crystal, symmetry, functional, result
Rh8Mg, I4/mmm, r2SCAN, bare intraband plasma frequency ħω_p 4.46 eV; lowest of the three principal unscreened plasma energies 4.34 eV; energy of the lowest-lying plasmon 8.64 eV; plasmonic quality factor −ε1/ε2 at 633 nm 0.89; opaque-surface solar absorptance α_sol 21 %; fraction of daylight transmitted by a 10-nm-thick film 13 %
AlZnPd6, Cmmm, r2SCAN, bare intraband plasma frequency ħω_p 4.14 eV; lowest of the three principal unscreened plasma energies 3.77 eV; plasmonic quality factor −ε1/ε2 at 633 nm 0.13; opaque-surface solar absorptance α_sol 36 %; fraction of daylight transmitted by a 10-nm-thick film 22 %; spectral width of the indefinite-permittivity range 0.00 eV
Ga2PtY2, C2/m, r2SCAN, bare intraband plasma frequency ħω_p 3.07 eV; lowest of the three principal unscreened plasma energies 1.92 eV; energy of the lowest-lying plasmon 13.56 eV; plasmonic quality factor −ε1/ε2 at 633 nm 0.28; opaque-surface solar absorptance α_sol 45 %; fraction of daylight transmitted by a 10-nm-thick film 36 %
Mo4Nb5Ta, P4/mmm, r2SCAN, bare intraband plasma frequency ħω_p 7.21 eV; lowest of the three principal unscreened plasma energies 6.27 eV; energy of the lowest-lying plasmon 11.39 eV; plasmonic quality factor −ε1/ε2 at 633 nm 0.18; opaque-surface solar absorptance α_sol 32 %; fraction of daylight transmitted by a 10-nm-thick film 19 %
BaSr2Zn2Si2, R-3m, r2SCAN+rVV10, bare intraband plasma frequency ħω_p 1.84 eV; lowest of the three principal unscreened plasma energies 1.52 eV; energy of the lowest-lying plasmon 10.50 eV; opaque-surface solar absorptance α_sol 58 %; fraction of daylight transmitted by a 10-nm-thick film 30 %; spectral width of the indefinite-permittivity range 0.00 eV
Y6GeAs2Te3, C2/m, r2SCAN+rVV10, bare intraband plasma frequency ħω_p 3.75 eV; lowest of the three principal unscreened plasma energies 3.18 eV; energy of the lowest-lying plasmon 1.18 eV; width of the transparency window above the plasmon 0.24 eV; opaque-surface solar absorptance α_sol 63 %; fraction of daylight transmitted by a 10-nm-thick film 48 %
Sn2AuTe, R-3m, r2SCAN+rVV10, bare intraband plasma frequency ħω_p 7.67 eV; lowest of the three principal unscreened plasma energies 7.44 eV; energy of the lowest-lying plasmon 14.24 eV; plasmonic quality factor −ε1/ε2 at 633 nm 0.94; opaque-surface solar absorptance α_sol 21 %; fraction of daylight transmitted by a 10-nm-thick film 15 %
BiAu3Ca4, I4/mmm, r2SCAN, bare intraband plasma frequency ħω_p 4.20 eV; lowest of the three principal unscreened plasma energies 4.08 eV; energy of the lowest-lying plasmon 11.07 eV; plasmonic quality factor −ε1/ε2 at 633 nm 0.64; opaque-surface solar absorptance α_sol 41 %; fraction of daylight transmitted by a 10-nm-thick film 33 %
Ti8Ni3Ru, P4/mmm, r2SCAN, bare intraband plasma frequency ħω_p 3.89 eV; lowest of the three principal unscreened plasma energies 2.62 eV; energy of the lowest-lying plasmon 15.62 eV; opaque-surface solar absorptance α_sol 40 %; fraction of daylight transmitted by a 10-nm-thick film 18 %; spectral width of the indefinite-permittivity range 0.00 eV
FeW4V5, P4/mmm, r2SCAN, bare intraband plasma frequency ħω_p 5.76 eV; lowest of the three principal unscreened plasma energies 4.81 eV; energy of the lowest-lying plasmon 16.36 eV; plasmonic quality factor −ε1/ε2 at 633 nm 0.08; opaque-surface solar absorptance α_sol 36 %; fraction of daylight transmitted by a 10-nm-thick film 19 %
Sn2Ni9Ta, P4/mmm, r2SCAN, bare intraband plasma frequency ħω_p 2.06 eV; lowest of the three principal unscreened plasma energies 1.30 eV; energy of the lowest-lying plasmon 16.53 eV; plasmonic quality factor −ε1/ε2 at 633 nm 0.24; opaque-surface solar absorptance α_sol 37 %; fraction of daylight transmitted by a 10-nm-thick film 21 %
AlRuHf, Cmcm, r2SCAN, bare intraband plasma frequency ħω_p 4.71 eV; lowest of the three principal unscreened plasma energies 3.81 eV; energy of the lowest-lying plasmon 18.83 eV; opaque-surface solar absorptance α_sol 46 %; fraction of daylight transmitted by a 10-nm-thick film 26 %; spectral width of the indefinite-permittivity range 0.00 eV
SnPd2IrSc4, R-3m, r2SCAN, bare intraband plasma frequency ħω_p 4.04 eV; lowest of the three principal unscreened plasma energies 3.34 eV; energy of the lowest-lying plasmon 12.97 eV; plasmonic quality factor −ε1/ε2 at 633 nm 0.18; opaque-surface solar absorptance α_sol 44 %; fraction of daylight transmitted by a 10-nm-thick film 41 %
AuRhTa, Imm2, r2SCAN, bare intraband plasma frequency ħω_p 3.48 eV; lowest of the three principal unscreened plasma energies 2.57 eV; energy of the lowest-lying plasmon 12.64 eV; opaque-surface solar absorptance α_sol 50 %; fraction of daylight transmitted by a 10-nm-thick film 18 %; spectral width of the indefinite-permittivity range 0.00 eV
MoSb, P4/nmm, r2SCAN+rVV10, bare intraband plasma frequency ħω_p 4.45 eV; lowest of the three principal unscreened plasma energies 1.42 eV; energy of the lowest-lying plasmon 18.88 eV; opaque-surface solar absorptance α_sol 44 %; fraction of daylight transmitted by a 10-nm-thick film 15 %; spectral width of the indefinite-permittivity range 0.43 eV
ZnNbTa2, P21/m, r2SCAN, bare intraband plasma frequency ħω_p 4.22 eV; lowest of the three principal unscreened plasma energies 3.60 eV; energy of the lowest-lying plasmon 20.15 eV; plasmonic quality factor −ε1/ε2 at 633 nm 0.24; opaque-surface solar absorptance α_sol 36 %; fraction of daylight transmitted by a 10-nm-thick film 25 %
Zr6P2O, C2/m, r2SCAN, bare intraband plasma frequency ħω_p 2.82 eV; lowest of the three principal unscreened plasma energies 1.96 eV; energy of the lowest-lying plasmon 17.79 eV; opaque-surface solar absorptance α_sol 44 %; fraction of daylight transmitted by a 10-nm-thick film 22 %; spectral width of the indefinite-permittivity range 0.00 eV
Sn2Ag2Sr, C2/m, r2SCAN, bare intraband plasma frequency ħω_p 5.41 eV; lowest of the three principal unscreened plasma energies 4.81 eV; energy of the lowest-lying plasmon 11.56 eV; opaque-surface solar absorptance α_sol 46 %; fraction of daylight transmitted by a 10-nm-thick film 35 %; spectral width of the indefinite-permittivity range 0.00 eV
Sr, P63/mmc, r2SCAN, bare intraband plasma frequency ħω_p 2.16 eV; lowest of the three principal unscreened plasma energies 1.99 eV; energy of the lowest-lying plasmon 4.51 eV; width of the transparency window above the plasmon 0.20 eV; plasmonic quality factor −ε1/ε2 at 633 nm 1.0; opaque-surface solar absorptance α_sol 37 %
IrRhHf2, Cmcm, r2SCAN, bare intraband plasma frequency ħω_p 3.90 eV; lowest of the three principal unscreened plasma energies 2.10 eV; energy of the lowest-lying plasmon 13.80 eV; opaque-surface solar absorptance α_sol 45 %; fraction of daylight transmitted by a 10-nm-thick film 27 %; spectral width of the indefinite-permittivity range 0.00 eV
L12 CuNi3, -, r2SCAN, bare intraband plasma frequency ħω_p 6.53 eV; plasmonic quality factor −ε1/ε2 at 633 nm 0.75; opaque-surface solar absorptance α_sol 28 %; fraction of daylight transmitted by a 10-nm-thick film 27 %; ⟨ε2^inter⟩ (800–2500 nm) 40
ZnHf6Sb2, P-62m, r2SCAN, bare intraband plasma frequency ħω_p 2.82 eV; lowest of the three principal unscreened plasma energies 1.78 eV; energy of the lowest-lying plasmon 17.76 eV; opaque-surface solar absorptance α_sol 47 %; fraction of daylight transmitted by a 10-nm-thick film 23 %; spectral width of the indefinite-permittivity range 0.00 eV
Cu12GeSi3, P4/mmm, r2SCAN, bare intraband plasma frequency ħω_p 7.85 eV; lowest of the three principal unscreened plasma energies 7.75 eV; energy of the lowest-lying plasmon 17.96 eV; plasmonic quality factor −ε1/ε2 at 633 nm 2.2; opaque-surface solar absorptance α_sol 24 %; fraction of daylight transmitted by a 10-nm-thick film 42 %
Al2Ni5Sc, I4/mmm, r2SCAN, bare intraband plasma frequency ħω_p 3.46 eV; lowest of the three principal unscreened plasma energies 3.25 eV; energy of the lowest-lying plasmon 16.72 eV; opaque-surface solar absorptance α_sol 42 %; fraction of daylight transmitted by a 10-nm-thick film 19 %; spectral width of the indefinite-permittivity range 0.00 eV